Calculated properties

We ran r²SCAN on Cs2ZrAs2O6 in P-3m1 and found that its average net Bader charge per Cs atom is 0.86 e, its average net Bader charge per Zr atom is 2.71 e, its average net Bader charge per As atom is 1.69 e and its average net Bader charge per O atom is -1.30 e.
We ran r²SCAN on Ba3OsN3 in P63/m and found that its average net Bader charge per Ba atom is 1.24 e, its average net Bader charge per Os atom is 0.76 e and its average net Bader charge per N atom is -1.45 e.
When Ra2CaSeO6 in #225 is calculated with r²SCAN, the average net Bader charge per Ra atom is 1.62 e, the average net Bader charge per Ca atom is 1.59 e, the average net Bader charge per Se atom is 2.82 e and the average net Bader charge per O atom is -1.27 e.
We ran r²SCAN+rVV10 on Rb2ZnU3S8 in #160 and found that its average net Bader charge per Rb atom is 0.84 e, its average net Bader charge per Zn atom is 0.98 e, its average net Bader charge per U atom is 2.11 e and its average net Bader charge per S atom is -1.13 e.
When AlCm3S6 in #36 is calculated with r²SCAN, the average net Bader charge per Al atom is 2.34 e, the average QTAIM charge on Cm is 1.89 e and the average net Bader charge per S atom is -1.34 e.
We ran r²SCAN on Lu2Ge2O7 (lutetium pyrogermanate) in #12 and found that its average net Bader charge per Lu atom is 2.27 e, its average net Bader charge per Ge atom is 2.53 e and its average net Bader charge per O atom is -1.37 e.
When C4H8MgN2O8S in #2 is calculated with r²SCAN+rVV10, the average net Bader charge per N atom is -1.34 e, the average net Bader charge per H atom is 0.64 e, the average net Bader charge per Mg atom is 1.78 e, the average net Bader charge per C atom is 1.19 e, the average net Bader charge per O atom is -1.30 e and the average net Bader charge per S atom is 1.42 e.
When NaMgScF6 in P-31c is calculated with r²SCAN, the average net Bader charge per Na atom is 0.92 e, the average net Bader charge per Mg atom is 1.79 e, the average net Bader charge per Sc atom is 2.24 e and the average net Bader charge per F atom is -0.82 e.
When HfRh5Zn4 in #123 is calculated with r²SCAN, the average net Bader charge per Hf atom is 1.68 e, the average net Bader charge per Rh atom is -0.68 e and the average net Bader charge per Zn atom is 0.43 e.
We ran r²SCAN+rVV10 on BaYMnTe4 in #11 and found that its average net Bader charge per Ba atom is 1.41 e, its average net Bader charge per Y atom is 1.86 e, its average net Bader charge per Mn atom is 0.85 e and its average net Bader charge per Te atom is -1.03 e.
We ran r²SCAN on TiMn4Pd15 in P4/mmm and found that its average net Bader charge per Ti atom is 1.60 e, its average net Bader charge per Mn atom is 0.97 e and its average net Bader charge per Pd atom is -0.36 e.
When Ti2Co2IrPtZn2 in #115 is calculated with r²SCAN, the average net Bader charge per Ti atom is 1.51 e, the average net Bader charge per Co atom is -0.21 e, the average net Bader charge per Ir atom is -1.62 e, the average net Bader charge per Pt atom is -1.56 e and the average net Bader charge per Zn atom is 0.28 e.
When Rh3CuGa2 in P-3m1 is calculated with r²SCAN, the average net Bader charge per Rh atom is -0.52 e, the average net Bader charge per Cu atom is 0.23 e and the average net Bader charge per Ga atom is 0.66 e.
We ran r²SCAN on Mn3Pt4Ga in #139 and found that its average net Bader charge per Mn atom is 0.99 e, its average net Bader charge per Pt atom is -0.93 e and its average net Bader charge per Ga atom is 0.75 e.
We ran r²SCAN on Pd2Au5Al in #55 and found that its average net Bader charge per Pd atom is -0.34 e, its average net Bader charge per Au atom is -0.23 e and its average net Bader charge per Al atom is 1.85 e.
We ran r²SCAN+rVV10 on GaSeF in Pnnm and found that its average net Bader charge per Ga atom is 1.36 e, its average net Bader charge per Se atom is -0.60 e and its average net Bader charge per F atom is -0.76 e.
When Ba2NiSi3 in #189 is calculated with r²SCAN, the average net Bader charge per Ba atom is 1.22 e, the average net Bader charge per Ni atom is -0.50 e and the average net Bader charge per Si atom is -0.65 e.
We ran r²SCAN on Zr8Pd3In in #123 and found that its average net Bader charge per Pd atom is -1.56 e and its average net Bader charge per In atom is -1.05 e.
We ran r²SCAN+rVV10 on RbSeH·H2O in #36 and found that its average net Bader charge per Rb atom is 0.86 e, its average net Bader charge per O atom is -1.28 e, its average net Bader charge per H atom is 0.33 e and its average net Bader charge per Se atom is -0.57 e.
When Li2MnF6 (lithium hexafluoromanganate(IV)) in #164 is calculated with r²SCAN+U, the average net Bader charge per Li atom is 0.92 e, the average net Bader charge per Mn atom is 2.29 e and the average net Bader charge per F atom is -0.69 e.
We ran r²SCAN+rVV10 on Cs2Ba2US6 in #12 and found that its average net Bader charge per Cs atom is 0.81 e, its average net Bader charge per Ba atom is 1.47 e, its average net Bader charge per U atom is 2.21 e and its average net Bader charge per S atom is -1.13 e.
We ran r²SCAN on Y2Rh3IrGa4 in P-4m2 and found that its average net Bader charge per Y atom is 1.83 e, its average net Bader charge per Rh atom is -1.13 e, its average net Bader charge per Ir atom is -1.31 e and its average net Bader charge per Ga atom is 0.26 e.
When K2PtF8 in C2/m is calculated with r²SCAN, the average net Bader charge per K atom is 0.92 e, the average net Bader charge per Pt atom is 2.33 e and the average net Bader charge per F atom is -0.52 e.
When Gd2MnSbO7 in #74 is calculated with r²SCAN+U, the average net Bader charge per Gd atom is 2.19 e, the average net Bader charge per Mn atom is 1.87 e, the average net Bader charge per Sb atom is 3.06 e and the average net Bader charge per O atom is -1.33 e.